First-principles data

Calculations on crystalline InAs (F-43m) containing 6.25 C_As impurities per hundred As sites (1.1×10²¹ cm⁻³) (periodic impurities in the neutral charge state, lattice vectors from r2SCAN+rVV10 before doping) with r2SCAN (remark: not checked against measurements) yield an average linear lattice expansion if the cell were free to relax of -1.072 %, a dopant lattice expansion coefficient β = (Δa/a)/N of -9.65 Å3 and a theoretical bandgap shift caused solely by the dopants' lattice strain of 0.177 eV.